Rb3Cu2Cl7 in Ccce, (010) surface, ending in Cl over Rb by r²SCAN+rVV10 -> scalar surface stress ½ Tr f (positive if tensile) 0.1 N/m
TiCu2P in I4_1/amd, tetragonal, neutral V_P, at the P-rich extreme by r²SCAN -> formation energy of the unrelaxed defect 3.56 eV, change in total magnetic moment 0.0 μB
Li15Ta16O48 in R3, rhombohedral by r²SCAN -> ΔEf -2.91 eV/atom
Cu2InAlTe4 in I-4, (001) surface, ending in half a plane of CuIn over 2 Te, from the bulk band edges by HSE06 -> EA 3.35 eV
dibarium silicide (Ba2Si) in Pnma, orthorhombic, K_Ba, Wyckoff position 4c at (0.02, 0.25, 0.17) by DD-RSH-CAM -> (0/-1) thermodynamic transition level above the valence band edge 0.00 eV, (0/-1) thermodynamic transition level below the conduction band edge 0.18 eV
CuAsO4 in C2/m, monoclinic, V_O, site multiplicity 4, Wyckoff letter i, coordinates 0.15, 0, 0.59 by r²SCAN+rVV10 with HSE06 band edges (remark: further charges may be stable) -> number of unpaired electrons in the +2 charge state 0.00, number of unpaired electrons in the +1 charge state 1
Zr2CO in R-3m, (10-11) surface, ending in Zr over C by r²SCAN -> work function Φ 3.14 eV
Ag2Zn3F8 in C2/m, Zn vacancy, site 2a at 0 0 0 by r²SCAN with HSE06 band edges (remark: further charges may be stable) -> zero-phonon line (ZPL) for electron capture at q = -1 0.79 eV, relaxation energy for electron capture in charge state -1 1.20 eV, ⟨ħω⟩ (e⁻ capture, initial q = -1) 44 meV, lower bound on the electron–phonon coupling strength (Huang–Rhys S) for electron capture at defect charge -1 27.6, classical barrier for electron capture by multiphonon emission at a center of charge -1 0.04 eV